According to rev-vdW-DF2, the reaction Ru(C6H6)(tmm)* → Ru(cyclo[CCHCHCHCHCH])(tmm)* + H* on Ru(0001) precovered with 10.1 H per nm² (1.59 nm² cell, tmm: trimethylenemethane) (remark: this method missed its lab check on clean surfaces' barriers; the barrier may be too high, as the path starts above the reactants' lowest state; the search may have missed a lower arrangement of the layer) has a forward activation barrier from the adsorbed reactant of 0.72 eV and an ETS(covered) − ETS(clean), both relative to the gas phase of 0.27 eV.

According to HSE06 hybrid DFT, interstitial H atom in the vicinity of the a-La₂O₃/a-HfO₂ interface (host a-HfO₂, depth from interface 1: 2.6 Å, bonded neighbors: 1 O at q = +1, 1 Hf and 2 La at q = -1) (remark: one site in one model; not converged with the cell's size; its depth differs with its charge; this method missed its lab check; includes rebonding) has an offset ΔQ of the potential energy minima in the configuration coordinate diagram, +1/-1 of 14.5 amu^½ Å.

According to r²SCAN+rVV10, 4-atom Mn cluster on the Ta(110) surface (most stable flat-lying geometry) has a minimum Mn–Mn distance within the cluster of 2.93 angstrom, a d_min to surface Ta of 2.64 angstrom, a cluster charge by Bader (QTAIM) partitioning of -0.23 e, a total Hirshfeld spin moment of the cluster of 16.4 μB and an adhesion energy from a single-point free-cluster reference at the supported geometry (positive if bound) of 11.28 eV.

According to GGA-PBEsol, the band of the antisymmetric C-H stretch of CH3 bonded to Si (6 modes per cell) at the reacting site before the step O-SiMe3* + BCl3 → O-BCl2* + SiMe3Cl (earlier: SiMe3(NMe2) binds at O-H and loses NMe2 as HNMe2) on OH-terminated α-cristobalite SiO₂(101) with 4.9 single Si-OH groups per nm² (cell covering 1.6 square nanometres) has a mean bond length ⟨r⟩ of the stretching bonds of 1.104 angstrom.

According to PBE0-D3(BJ) on r²SCAN+rVV10 geometries, one Ar atom in SnO₂ in the amorphous state (lowest-energy site in one cell, centered 2.71 Å from the nearest atom of the pristine glass, shortest contact Ar–O 2.81 Å) (remark: not checked against measurements; a learned potential made the glass) has an E_sol (vs. free gas, < 0 if bound) of 0.12 eV.

According to rev-vdW-DF2 on r²SCAN+rVV10 geometries, the reaction S-S + HCl → S-Cl + H-S of one molecule with one S-S bond in amorphous GeS2 (at one 2.06 Å bond picked for a low product, with the attacked S bonded to 1 S and 1 Ge, and the leaving S to 1 S and 1 Ge at an angle of 114° to the bond) (remark: barely checked against measurements; a learned potential made the glass; probably about 0.2 eV too low, to judge by coupled cluster on molecules) has an ETS (vs. free gas + empty glass) of 1.41 eV and a ΔE‡ relative to the molecule's lowest minimum beside the bond of 1.88 eV.

According to r²SCAN+rVV10, wurtzite AlN with Be on 4.17% of the cation sites and Si on 4.17% of the cation sites (stress-free, one quasi-random Al44Be2Si2N48 cell, lowest unconstrained path found for polarization reversal in 48 formula units) (remark: not checked against measurements) has a transition-state energy for polarization switching, relative to the initial polar state of 88.5 meV per formula unit.

At the RPBE//rev-vdW-DF2 level, Al(CH3)3 adsorbed on Rh(211) precovered with 5.6 Cl per nm² (1.07 nm² cell) (remark: the same calculation in rev-vdW-DF2 missed its lab check on clean surfaces; a bond is so stretched that an adsorbate may be little more than its pieces; an adsorbed state may be short-lived; it may split as it lands) shows an adsorption energy E_ads (negative = bound) of 0.32 eV and a ΔΔE_ads vs. clean surface (positive = weaker binding) of 1.09 eV.

At the r²SCAN-D4/SMD//B3LYP-D4 level, the acid attack by aqueous H₃O⁺ on PH(O)(OCH₂CH₃)-OCH₂CH₃ that hydrolyzes its P-O bond (3 additional explicit H₂O, etchant at 1 mol L⁻¹, associative reaction path) (remark: this method missed its lab check; probably too high, as the hydronium must stay beside the bond) shows a first transition-state Gibbs energy referenced to infinitely separated reactants (phosphorus–oxygen bond formation and 2 hydrogen transfers, 25 °C) of 117.0 kJ/mol and a relative Gibbs energy of the post-reaction complex (25 °C, separated reactants as zero) of 13.4 kJ/mol.

At the HSE06 on r²SCAN geometries level, a Ga atom (neighbours O at 1.88, 1.90 and 1.98 Å; H at 2.16 Å; nearest metal Ga at 2.64 Å; 1.57 Å from the defect) at an O vacancy with one H 2.2 Å away (charge 0; as H on metal; the missing O was bonded to 3 Ga; the metals nearest to the vacant site are Ga at 1.6 Å, Ga at 1.7 Å, Ga at 2.4 Å, Ga at 3.7 Å and Ga at 3.7 Å) in amorphous In-Ga-Zn oxide (In:Ga:Zn = 1:4:1) (remark: a learned potential made the glass; this form is never the stable one in HSE06) shows a site-projected s spin magnetisation (PAW sphere) of 0.086 electrons, a p-orbital spin population in the atom's PAW sphere of 0.071 electrons and a l = 2 spin population in the atom's PAW augmentation sphere of 0.009 electrons.

According to r2SCAN meta-GGA, the Σ3 (111)[11̄0] symmetric tilt grain boundary in CsCl-type RuAl with interstitial N (solute concentration at the boundary of 1 atom/0.62 nm²) (remark: not checked against measurements; the fracture surfaces are metastable) has a solute-induced change in the work of separation per solute atom in the Rice-Wang model, solute staying where cleavage leaves it (negative = embrittling) of -1.51 eV, a change in the Griffith work of interfacial separation due to the solute (solute left at the site where cleavage finds it) of -0.39 J m-2 and a free surface segregation energy of an interstitial solute relative to bulk RuAl, solute left in place on cleaving (< 0 when bound) of -1.27 eV.

According to LAK on r²SCAN geometries, a Zn atom (bonded to 3 O; to 4 O without the defect; 2.19 Å from the defect) at an O vacancy (charge +2; the missing O was bonded to 1 Ga and 2 Zn; nearest metals Zn at 2.2 Å, Ga at 2.7 Å, Zn at 2.8 Å, Zn at 3.0 Å and Ga at 3.5 Å) in a-InGaZnO₄ (cooling rate 3 K/ps) (remark: such values missed their lab check; a learned potential made the glass; includes a lasting rearrangement of the glass) has a ⁶⁷Zn quadrupole coupling C_Q (eQV_zz/h) of 49.3 MHz.

At the DFT-LDA level, a bilayer of ZrSSe (Se-Zr-S from the bottom) on PtSe2 in AbC BcA stacking (sites lettered from the bottom, anions in capitals, strained to a common lattice) (remark: not checked against measurements) shows a vacuum-aligned VBM (upper-side vacuum) of -5.705 eV and a vacuum-aligned CBM (top-side vacuum reference) of -5.389 eV.

At the B3LYP-D4/C-PCM level, the second transition state in the aqueous cleavage of the Ge-Ge bond of Ge(GeH3)(OH)F-GeH3 (a cluster model of germanium) by HF (3 further explicit waters, etchant at 1 mol/L, associative path; at this point: Ge-Ge breaks) shows a distance between the central Ge and the leaving Ge of 3.680 angstrom and an absolute value of the imaginary frequency of 45 1/cm.

At the HSE06 on r²SCAN geometries level, an O atom (bonded to 3 In and 1 Ga; 2.97 Å from the defect) at interstitial H (charge +1; as a hydroxyl; nearest metals Ga at 2.3 Å, Ga at 2.6 Å, In at 2.7 Å, Zn at 3.2 Å and In at 3.2 Å) in non-crystalline In–Ga–Zn oxide with [In]:[Ga]:[Zn] = 4:1:1 (remark: such values missed their lab check; a learned potential made the glass) shows a ¹⁷O QCC (C_Q) of -2.94 MHz.

According to HSE06 hybrid DFT, Nb on Zr's site next to interstitial H in monoclinic ZrO2 (space group P21/c) (in its lowest form at each charge) (remark: the supercell may bias an open shell's anisotropy; not checked against measurements) has a linear strain dependence of the formation energy under in-plane biaxial tension on (001), defect charge -1, Fermi level pinned at the valence band edge of -107 meV/% and a slope of defect formation energy vs. tensile strain, uniaxial stress along [100], charge -1, Fermi level at the valence band edge of -53 meV/%.

At the r2SCAN meta-GGA level, the titanium oxide TiO₂ (space group P4₂/mnm) (rutile-type structure, shear on (110) along [001], other stresses relaxed) (remark: not checked against measurements; in r2SCAN an instability sets in before the peak) shows a critical engineering shear strain at the stress peak of 24.5 %.

According to HSE06 ΔSCF on r²SCAN+rVV10 geometries, a surface Hf atom (bonded to 6 O, and to N of the adsorbate; 1.0 Å below the adsorbate-free surface's top heavy atom; one of 2 alike) beside intact adsorbed Hf(NMe2)4 on hydroxylated m-HfO₂(001) slab with 7.6 bridge-bonded OH per nm² of surface (coverage 0.95 × 10¹⁴ cm⁻²) (remark: its lab check passed, but had no case like this; at best metastable, as a reacted form is lower; less sure for a transition metal in a compound) has a XPS chemical shift of Hf 4f7/2 from the substrate component of -0.13 eV.

According to HSE06-D3(BJ)//r²SCAN+rVV10, the etch step H2O2(g) → H2O (near the surface, with no covalent bond to it) + O (on the site's neighbour Si and a further Ge), with the surface's Si-Ge parted (the first reaction of H2O2 near the Si-Si back bond of (*Ge)(*GeH)(*Si)SiH) on Si₀.₅Ge₀.₅(100)-2×1 with one H saturating the dangling bond of each dimer atom (near the site: one Si that starts bonded to Si at 2.36, Si at 2.36, Si at 2.39 and Ge at 2.41 Å, 1.22 nm² cell) (remark: its k-points omit Γ, so the gap may be too wide; one random arrangement of the alloy) has a theoretical Eg of the thin slab before reaction, surface states included of 2.07 eV, a pre-reaction highest occupied energy level of the slab with respect to vacuum of -5.26 eV, an E_LUMO − E_vac of the slab before reaction of -3.19 eV, a theoretical Eg of the thin slab at the TS, surface states included of 1.48 eV and a theoretical post-reaction thin-slab bandgap (products adsorbed, surface states included) of 2.13 eV.

At the rev-vdW-DF2 level, Ti(CH₃)Cl₃* → Ti(CH₃)Cl₂* + Cl* on N/Ti-terminated TiN(100) shows a Ti–Cl distance in the transition state, breaking bond of 3.79 angstrom, a magnitude of the imaginary frequency at the transition state in the rigid-slab approximation of 58 1/cm, a net adsorbate charge at the transition state from Bader analysis of -0.87 e and a zero-point energy contribution to the forward activation barrier of -0.02 eV.

According to r2SCAN meta-GGA, AlAs (space group F-43m) (in compression along [111], other stresses relaxed) has a strain energy at 0.8% compressive strain of 0.6 meV per atom, a strain energy at 2% compressive strain of 4.0 meV per atom, a strain energy at 4% compressive strain of 16.2 meV per atom, a strain energy at 6% compressive strain of 36.8 meV per atom, a strain energy at 8% compressive strain of 65.9 meV per atom and a strain energy at 10% compressive strain of 103.6 meV per atom.

According to r2SCAN meta-GGA, ordered Cr-for-Cu substitution (1 per 16 Cu sites) in Cu (space group Fm3̄m) (charge-neutral Cu₁₅Cr supercell (Im-3m) under uniaxial tensile stress along [110]) has a separation of the neighboring copper atoms pulled apart most under tensile loading to 0% strain of 2.520 angstrom, a separation of the neighboring copper atoms pulled apart most under tensile loading to 1% strain of 2.549 angstrom, a separation of the neighboring copper atoms pulled apart most under tensile loading to 2.5% strain of 2.594 angstrom, a separation of the neighboring copper atoms pulled apart most under tensile loading to 5% strain of 2.672 angstrom, a separation of the neighboring copper atoms pulled apart most under tensile loading to 6.2% strain of 2.710 angstrom and a separation of the neighboring copper atoms pulled apart most under tensile loading to 7.5% strain of 2.751 angstrom.

According to HSE06 on r²SCAN geometries, an In atom (neighbours O at 2.07, 2.14, 2.17, 2.22 and 2.34 Å; H at 1.82 Å; nearest metal In at 3.17 Å; 1.82 Å from the defect) at interstitial H (charge -1; as H on metal; nearest metals In at 1.8 Å, In at 1.9 Å, Zn at 2.2 Å, Zn at 3.5 Å and In at 3.5 Å) in amorphous indium-zinc oxide (5:1 In:Zn) (remark: such values missed their lab check, which had only other elements; a learned potential made the glass; usually not the lowest form at this charge) has a ¹¹⁵In NQCC (C_Q) of 150 MHz and an asymmetry parameter η of the electric field gradient tensor of 0.53.

According to rev-vdW-DF2, Co/Si-terminated CoSi(100) precovered with 3.4 CO per nm², with a further CO adsorbed (1.17 nm² of surface per periodic cell) has a shortest C–Co bond length between adsorbate and surface of 1.76 angstrom and an internal C-O bond length of the adsorbate of 1.15 angstrom.

At the ωB97M-V/C-PCM//B3LYP-D4 level, the aqueous cleavage of the Ge-Si bond of GeH(SiH3)2-SiH3 (a cluster model of SiGe) by water (helped by NH3) (3 further explicit waters, etchant at 1 mol/L, direct path with no adduct) (remark: this method missed its lab check; the change with temperature is unreliable; ωB97M-V's barriers for Ge and SiGe are far above those from measured etch rates) shows a log10(k_Eyring/s⁻¹) per bond at 80 °C with 1 mol/L etchant of -15.7.

At the r2SCAN meta-GGA level, Fᵢ migration in tungsten carbide WC (space group P6̄m2) (via kick-out of C by F, at the rate-limiting saddle point for 3D diffusion, F coordinated by 4 W and 3 C, host C off-lattice) (remark: rough, from a coarse k-mesh) shows a relaxation volume of 10.6 Å^3.

According to HISS + one-dimensional multiphonon theory with HSE06 coupling, P on N's site next to interstitial F in wurtzite GaN (space group P63mc) (net spin 0 μB at charge +3 and 1 μB at charge +2, in a metastable form at charge +2) (remark: it has rearranged away from the named sites; one charge is never the lowest (negative U); from an extrapolated curve; near or past the s-wave limit, so it only shows fast capture; such values missed their lab check badly, and real capture can be far faster) has an electron trapping cross-section at room temperature, direct multiphonon mechanism, trap charge +3 before capture of 6.2e-12 cm².

At the r2SCAN meta-GGA level, an O atom (neighbours Ga at 1.84 Å (which has 3 O), Ga at 1.85 Å (4 O), In at 2.21 Å (6 O); 2.74 Å from the defect) at an O vacancy (charge +1; the missing O was bonded to 1 In and 2 Ga; nearest metals Ga at 1.6 Å, In at 1.8 Å, Ga at 2.6 Å, Ga at 3.3 Å and In at 3.4 Å) in amorphous In-Ga oxide (In:Ga = 1:2) (remark: not checked against measurements; a learned potential made the glass; this form is never the stable one in HSE06) shows a ¹⁷O Fermi contact term of -35.4 MHz, a smallest-magnitude principal component of the oxygen-17 hyperfine interaction of -23.6 MHz, an intermediate-magnitude principal value of the ¹⁷O hyperfine tensor of -23.9 MHz and a ¹⁷O hyperfine coupling Azz (largest-magnitude principal value) of -58.8 MHz.

At the r²SCAN-D4/SMD//B3LYP-D4 level, the aqueous reaction H2O2 + SiF(OH)(OSiH3)2 → SiF(OH)(OOH)(OSiH3) + SiH3(OH) (undissociated molecules at 1 mol/L in pure water, no explicit solvent) (remark: checked against only a few measurements) shows a ΔrG(25 °C) of 30.9 kJ/mol.

According to HSE06 on r²SCAN geometries, an In atom (bonded to 5 O; 2.62 Å from the defect) at an O vacancy (charge 0; the missing O was bonded to 2 In and 2 Zn; nearest metals In at 1.4 Å, Zn at 1.7 Å, In at 2.6 Å, Zn at 2.7 Å and Zn at 3.0 Å) in amorphous indium-zinc oxide (1:1 In:Zn) (remark: such values missed their lab check, which had only other elements; a learned potential made the glass; it may ionize in a larger cell) has a ¹¹⁵In NQCC (C_Q) of -171 MHz.

According to GGA-PBEsol, silicon incorporated on the oxygen sublattice (SiO) in bixbyite In₂O₃ (space group Ia3̄) (q = +4, off-site relaxation to a geometry resembling Si_i + neighboring vacancy) has a smallest eigenvalue of the on-site force-constant matrix of Si of 37.0 eV/Å², a Si self-force constant in the principal direction of intermediate stiffness of 43.4 eV/Å² and a largest eigenvalue of the on-site force-constant matrix of Si of 44.1 eV/Å².

At the r²SCAN+rVV10 level, a surface Al atom (bonded to 3 O, and to Cl of the adsorbate; 0.1 Å below the adsorbate-free surface's top heavy atom) beside reacted BCl3 (split into BCl2 (on Al and O) and Cl (on Al)) on bare non-crystalline Al₂O₃ (coverage 0.90 × 10¹⁴ cm⁻²) (remark: one small patch, and a learned potential made the glass; other products may be lower) shows a minimum bond distance r_min(Al–O) of 1.68 angstrom, a d_max(Al–O) of 1.80 angstrom and a bond length between surface Al and adsorbate Cl of 2.26 angstrom.